Simulation summary

Sc2Co3Ga(0001) surface in No. 194 by RPBE => adsorption energy of N by RPBE -1.37 eV
AgCdGaTe3 in Cm, (010) surface by r²SCAN => ionization energy 5.34 eV